Simulation summary

compound; space group; case; theory; remark; result
Mg2GeTiO6; Cc; -; SevenNet-l3i5+D3(BJ) (machine-learned potential); -; lowest optical phonon at the zone centre (negative if imaginary) 73.04 cm⁻¹
rhombohedral ordered RuGe0.75Si0.25; R3, #146; (0001) plane strained biaxially by -1.5%; PBEsol; -; volume 14 Å³/atom
tetragonal Ca3NdMn2O8; P4mm, #99; -; PBE+U; -; "lattice constant a 3.847 Å; lattice constant c 11.87 Å"
orthorhombic Tl6SiGeF14; Cmmm, #65; -; PBEsol; doubtful; hole mass (harmonic mean over directions) 1.167 m_e
TaSi2C3; P3m1; -; PBE; -; "density 6.418 g/cm³; mean distance to the nearest neighbour 1.951 Å; lattice constant a 3.179 Å; lattice constant c 16.15 Å; mean distance from the Ta site to its 4 nearest neighbours 2.072 Å"
CuPt-ordered In0.5Ga0.5Sb; -; at 1 GPa; PBEsol; without LO-TO splitting; top optical phonon 211 cm-1
trigonal ordered CdS0.5Te0.5; P3m1, #156; -; PBEsol; -; "shear modulus (Hill average) 13.93 GPa; Young's modulus (Hill average) 38.17 GPa; elastic constant C11 67.98 GPa; elastic constant C12 41.77 GPa; elastic constant C13 35.25 GPa; elastic constant C33 81.24 GPa"
Pt3Al; Pm-3m; -1.5% uniaxial strain along [110]; RPBE; -; "density of states within about 0.2 eV of the Fermi level 0.661 states/eV per atom; mean Fermi velocity 3.907 10⁵ m/s"
Ba3CaAs2O; P4/mmm; -; MACE-MPA-0 (machine-learned potential); -; "elastic constant C44 4.26 GPa; Poisson's ratio (Hill average) 0.326"
trigonal ordered Sc0.5In0.5N; P3m1, #156; -; PBEsol; -; bulk modulus 139 GPa
tetragonal cupric oxide; P42/mmc, #131; -; PBEsol; -; "density of states within about 0.2 eV of the Fermi level 0.541 states/eV per atom; mean Fermi velocity 3.037 10⁵ m/s"
rhombohedral ordered Sn1.5Ge1.5N4; R3, #146; (0001) plane strained biaxially by -2.4%; PBEsol; -; "lattice constant a 9.816 Å; lattice constant c 6.316 Å; density 6.485 g/cm³; mean distance to the nearest neighbour 1.887 Å; shortest distance from Sn to its first shell of neighbours 1.984 Å; longest distance from Sn to its first shell of neighbours 2.035 Å"